Calculated properties

Q: What does r2SCAN meta-GGA give for the (111) surface of LiPdGa2 (Fm-3m)?
A: The γ_surf is 0.85 J/m^2.

Q: What does r2SCAN meta-GGA give for the (001) surface of K2PrSbS4 (C2)?
A: The γ_surf is 0.19 J/m^2.

Task: estimate the r2SCAN meta-GGA result for tetragonal Ta₅Si₃(213).
Answer: γ_surf 2.45 J/m^2

Q: What does r2SCAN meta-GGA give for Ca₂Pd₂Sn(11-1) (C2/c)?
A: The γ_surf is 0.90 J/m^2.

Task: estimate the r2SCAN meta-GGA result for BaCa₂Zn₄ON₄(01-12) (R-3m).
Answer: γ_surf 0.83 J/m^2

Task: estimate the r2SCAN meta-GGA result for the (110) surface of CsAlSi16 (Fd-3m).
Answer: γ_surf 1.09 J/m^2

Q: What does r2SCAN meta-GGA give for BeSiB₂P₄(116) (I-4) (remark: may be polar)?
A: The γ_surf is 1.59 J/m^2.

Task: estimate the r²SCAN+U result for Lu₃BiMo₂O₁₂(21-1) (P2/c).
Answer: γ_surf 0.84 J/m^2

Task: estimate the r2SCAN meta-GGA result for the (11-20) surface of Ba2Mg4Bi3Sb (P3m1).
Answer: γ_surf 0.55 J/m^2

Task: estimate the r2SCAN meta-GGA result for delafossite LuAgO₂(01-15).
Answer: γ_surf 1.08 J/m^2

Q: What does r2SCAN meta-GGA give for Tl₂MgNiAl₁₀F₃₆(001) (P-1) (remark: may be polar)?
A: The γ_surf is 1.41 J/m^2.

Q: What does r2SCAN meta-GGA give for Y₇In₃N₂(010) (Cmmm)?
A: The γ_surf is 0.66 J/m^2.

Q: What does r2SCAN meta-GGA give for the (017) surface of Fe5CoB2 (Pmmn)?
A: The γ_surf is 2.58 J/m^2.

Q: What does r2SCAN meta-GGA give for Cs₄Zn₇Sn₆Sb₁₀(11-20) (R3c)?
A: The γ_surf is 0.38 J/m^2.

Q: What does r²SCAN+rVV10 give for K₂Sn₂O₃(110) (I2₁3)?
A: The γ_surf is 0.67 J/m^2.

Q: What does r2SCAN meta-GGA give for the (101) surface of Co3AlSi5 (Imm2) (no spin)?
A: The γ_surf is 1.67 J/m^2.

Task: estimate the r2SCAN meta-GGA result for Y₄GaS₃(100) (Pm-3m).
Answer: γ_surf 0.78 J/m^2

Q: What does r2SCAN meta-GGA give for the (141) surface of Nb6Si5 (Ibam)?
A: The γ_surf is 2.20 J/m^2.

Q: What does r2SCAN meta-GGA give for the (10-11) surface of Sc3Hf2TaB12 (P6/mmm)?
A: The γ_surf is 3.26 J/m^2.

Q: What does DFT (PBEsol) give for the (211) surface of La4Bi2Sb (I-42d)?
A: The γ_surf is 0.90 J/m^2.

Task: estimate the r²SCAN+rVV10 result for the (310) surface of CdZn2Se3 (Cmc21).
Answer: γ_surf 0.48 J/m^2

Q: What does r²SCAN+rVV10 give for the (01-13) surface of Mg2InSbTe2 (P3m1)?
A: The γ_surf is 0.55 J/m^2.

Q: What does r²SCAN+rVV10 give for alpha-CF₄(201)?
A: The γ_surf is 0.10 J/m^2.

Task: estimate the r2SCAN meta-GGA result for the (0001) surface of ScCuZnAsP (P3m1).
Answer: γ_surf 0.75 J/m^2

Q: What does r2SCAN meta-GGA give for the (110) surface of chalcopyrite CdSiAs2 (I-42d)?
A: The γ_surf is 0.62 J/m^2.

Task: estimate the r²SCAN+rVV10 result for In₄GeTe₅(130) (I4/m).
Answer: γ_surf 0.44 J/m^2

Task: estimate the r²SCAN+rVV10 result for CaMg₂Sb₂(011) (Fdd2).
Answer: γ_surf 0.49 J/m^2

Task: estimate the r2SCAN meta-GGA result for the (112) surface of K4Zn2Sn12Ge9 (P42/mmc) (remark: may be polar).
Answer: γ_surf 0.62 J/m^2

Q: What does r2SCAN meta-GGA give for LuBi(30-31) (P-6m2) (remark: perhaps lowered by a distortion)?
A: The γ_surf is 0.71 J/m^2.

Q: What does r2SCAN meta-GGA give for Sc₂GaAl₅(111) (P4/mmm)?
A: The γ_surf is 1.44 J/m^2.

Q: What does r2SCAN meta-GGA give for La₃InPo₆(131) (Cmc2₁)?
A: The γ_surf is 0.39 J/m^2.

Q: What does r²SCAN+D4 give for SbOF(100) (P2₁2₁2₁)?
A: The γ_surf is 0.25 J/m^2.